| formula | space group | method | remark | result |
|---|---|---|---|---|
| AcFrO2 | P6_3/mmc, #194 | r2SCAN | - | ab-plane effective electron mass 0.29 m_e; electron m* (∥ c) 0.54 m_e |
| Br4CuNa3 | I-42m, #121 | r²SCAN+rVV10 | - | electron band mass 0.37 m_e |
| Ca2Zn3 | Cmcm, #63 | r2SCAN | - | formation energy from the elements -0.3 eV atom⁻¹ |
| Li2MnPoO6 | Pnn2 | r2SCAN | - | ΔE to next VB (same spin) 0.00 eV |
| Fe2GaMn | P4/mmm, #123 | r2SCAN | - | absorptive part of the interband relative permittivity at 0.5 eV 55; absorptive part of the interband relative permittivity at 0.75 eV 57; absorptive part of the interband relative permittivity at 1 eV 60; absorptive part of the interband relative permittivity at 1.25 eV 40; absorptive part of the interband relative permittivity at 1.5 eV 32; absorptive part of the interband relative permittivity at 2 eV 21 |
| GaIr2Sn3Sr2 | Cm, #8 | r2SCAN | metallic, and in good metals electrons carry most of the heat | bulk-to-shear modulus ratio 1.96; longitudinal elastic wave velocity (v_l) 3.63 km/s; transverse speed of sound 2.00 km/s; Debye velocity 2.23 km/s; Debye temperature (Θ_D) 231 K; theoretical minimum κ_L 0.51 W m-1 K-1 |
| Ca2Ge2Ru | C2/m, #12 | r2SCAN | - | plasma frequency ω_p 2.60 eV; RMS Fermi velocity 3.22 ×10⁵ m/s; product of resistivity and mean free path 25.1 ×10⁻¹⁶ Ω m²; smallest intraband plasma frequency 1.97 eV; maximum plasma frequency 3.23 eV; figure of merit ρλ along the optimal transport axis 17.2 ×10⁻¹⁶ Ω m² |
| BCNiZr | P4/nmm, #129 | r2SCAN | - | unscreened plasma energy of the conduction electrons 4.72 eV; lowest of the three principal unscreened plasma energies 4.23 eV; energy of the lowest-lying plasmon 13.39 eV; −ε_1/ε_2 at 633 nm 0.11; solar energy absorption of an opaque layer 45 %; daylight transmittance of a 10 nm film 30 % |